First-principles data

1. a-HfO2/HfSb interface: r²SCAN with HSE06 band edges (remark: a learned potential made the glass; doubtful) φBp 4.16 eV
2. a-Al2O3/W3Mg interface: r2SCAN (remark: a learned potential made the glass; this method failed a lab check: effective work function on HfO₂) eWF 3.504 eV
3. Fm-3m Cu(111)/P6_3/mmc BN(0001) interface: r²SCAN+rVV10 (remark: this method failed a lab check: work of separation) work of separation 0.51 J/m^2
4. Ru(0001) on a LiF(001) substrate: r²SCAN+rVV10 with HSE06 band edges φBn 6.69 eV
5. PdAsS homobilayer: r²SCAN+rVV10 normal traction–separation stiffness 80.8 GPa/nm, shear stiffness per unit area 11.4 GPa/nm, interlayer gap between outermost atomic planes 2.561 Å
6. interface of Sr0.5Pb0.5Zr0.75Hf0.25O3 with Ba0.5Ca0.5ZrO3, coherently strained to (001)-oriented Ba0.5Ca0.5ZrO3: a dielectric-dependent hybrid + spin-orbit coupling (remark: this method failed a lab check: barrier for electrons) CBM of Ba0.5Ca0.5ZrO3 relative to Sr0.5Pb0.5Zr0.75Hf0.25O3 -0.059 eV
7. P-6m2 TaN(10-11)/Pbam Bi2Al4O9(010) interface: r²SCAN+rVV10 (remark: this method failed a lab check: work of separation) work of separation 3.05 J/m^2
8. P6_3/mmc Mo2GaC(10-10)/I-42d CdSnAs2(101) interface: r²SCAN+rVV10 minimum distance across the interface d_min 2.57 Å, interface dipole -0.43 eV
9. P-3m1 BaMg2Sb2(0001)/F-43m BeS(110) interface: r²SCAN+rVV10 work of separation 0.33 J/m^2, minimum distance across the interface d_min 2.59 Å, interface dipole 0.08 eV
10. Fm-3m ZrN(100) contact to Ia-3 Lu2O3(100): r²SCAN+rVV10 with HSE06 band edges (remark: this method failed a lab check: a barrier's change between two metals on one substrate) φBn 1.00 eV, φBp 4.71 eV
11. P-62m TaN(11-20) contact to Pm-3m BaZrO3(100): r²SCAN+rVV10 with HSE06 band edges (remark: this method failed a lab check: a barrier's change between two metals on one substrate) φBn 2.09 eV, φBp 2.59 eV
12. R-3m SrZrN2(10-14)/Amm2 KNbO3(010) interface: r²SCAN+rVV10 work of separation 0.81 J/m^2, minimum distance across the interface d_min 2.37 Å, interface dipole -1.32 eV